LaBiFe2O6 (R3), nickel dopant on an iron site (Ni_Fe) (site 2 of 2), 1-in-6 replacement by r²SCAN => cell spin magnetic moment 2 μ_B, max. atomic spin moment ms 3.956 μ_B
Cd2ZnS3 (P3m1), antimony dopant on a sulfur site (Sb_S) (next to 4 Cd), 1-in-12 replacement by r²SCAN (remark: doubtful: the moment doesn't fit the electron count, so bands are partly filled on this k-mesh) => cell spin magnetic moment 0.776 μ_B, max. atomic spin moment ms 0.216 μ_B
KPd2O3 (R-3m), barium dopant on a potassium site (Ba_K), 1-in-8 replacement by r²SCAN => cell spin magnetic moment 1 μ_B, max. atomic spin moment ms 0.502 μ_B
HfTiZr2O8 (I-42m), niobium dopant on a hafnium site (Nb_Hf), 1-in-5 replacement by LDA => cell spin magnetic moment 0.998 μ_B, max. atomic spin moment ms 0.718 μ_B
willemite-II Si3N4 (I-43d), neutral N vacancy, 28-atom cell by WC => cell spin magnetic moment 1 μ_B, max. atomic spin moment ms 0.099 μ_B
LiCuAg6O4 (C2), nitrogen dopant on an oxygen site (N_O), 1-in-8 replacement by GGA-PBE => cell spin magnetic moment 0.999 μ_B, max. atomic spin moment ms 0.277 μ_B
CuPt-type In0.5Al0.5P, lead dopant on an indium site (Pb_In), 1-in-7 replacement by PBE+D3 => cell spin magnetic moment 0.924 μ_B, max. atomic spin moment ms 0.203 μ_B
RbMnSb (P4/nmm), neutral rubidium vacancy (V_Rb), 24-atom supercell, -1.5% in-plane biaxial strain, (001)-oriented in the ordered crystal's frame by r2SCAN+rVV10 (remark: doubtful) => cell spin magnetic moment 0.000 μ_B, max. atomic spin moment ms 4.075 μ_B
2H-MoS2 (P63/mmc), Bi substituting for Mo, under +1% of biaxial strain in the (0001) plane, 1 in 8 by LDA (remark: doubtful: the moment doesn't fit the electron count, so bands are partly filled on this k-mesh) => cell spin magnetic moment 0.804 μ_B, max. atomic spin moment ms 0.141 μ_B
β-GaS (P63/mmc), Cd substituting for Ga, 6.25% Cd by PBE+D3(BJ) (remark: doubtful: the moment doesn't fit the electron count, so bands are partly filled on this k-mesh) => cell spin magnetic moment 0.562 μ_B, max. atomic spin moment ms 0.057 μ_B
Cd4ZnS3Se2 (Cm), arsenic dopant on a sulfur site (As_S) (site 1 of 3), 1-in-9 replacement by rSCAN (remark: doubtful: the moment doesn't fit the electron count, so bands are partly filled on this k-mesh) => cell spin magnetic moment 0.555 μ_B, max. atomic spin moment ms 0.125 μ_B
Sc4AlInN6 (C2), carbon dopant on a nitrogen site (C_N) (site 1 of 3), 1-in-24 replacement by GGA-PBE (remark: doubtful) => cell spin magnetic moment 0.486 μ_B, max. atomic spin moment ms 0.125 μ_B
LaB2O4Cl (P-1), fluorine dopant on an oxygen site (F_O) (site 3 of 4), 1-in-16 replacement by GGA-PBEsol => cell spin magnetic moment 1 μ_B, max. atomic spin moment ms 0.344 μ_B
YIn2N3 (P-3m1), neutral Y vacancy, 24-atom cell by GGA-PBEsol (remark: doubtful: the moment doesn't fit the electron count, so bands are partly filled on this k-mesh) => cell spin magnetic moment 2.82 μ_B, max. atomic spin moment ms 0.261 μ_B
ordered Si1.5Ge1.5N4 (Pm), bismuth dopant on a germanium site (Bi_Ge) (site 1 of 3), 1-in-6 replacement by r²SCAN (remark: doubtful) => cell spin magnetic moment 1 μ_B
CaCl2 (Fm-3m), neutral calcium vacancy (V_Ca), 24 atoms per supercell by PBE+D3(BJ) (remark: doubtful: the moment doesn't fit the electron count, so bands are partly filled on this k-mesh) => cell spin magnetic moment 1.183 μ_B, max. atomic spin moment ms 0.106 μ_B